Simulation summary

We ran PBEsol on HSE06 geometries on a Mn(Ga)-Ca(Ga) pair in wurtzite gallium(III) nitride (charge +1, spin 1, about Cs symmetry, nucleus: Ga with 4 N at 1.88 to 2.08 Å, 3.31 Å from the atom with the most spin, mean of 2 alike) and found that its CQ(⁶⁹Ga) is 30.6 MHz and its integrated spin magnetization in the atom's Voronoi volume is 0.007 electrons. When a S(O)-N(O) pair in beta-gallium(III) oxide (charge 0, spin 1/2, on the O site with 3 Ga at a mean 1.91 Å and the O site with 3 Ga at a mean 1.87 Å, about C1 symmetry, nucleus: Ga with 1 N at 1.94 Å and 5 O at 1.95 to 2.14 Å, 1.94 Å from the atom with the most spin) is calculated with r2SCAN on HSE06 geometries (remark: this charge is never the stable one), the CQ(⁶⁹Ga) is -27.4 MHz and the integrated spin magnetization in the atom's Voronoi volume is -0.005 electrons.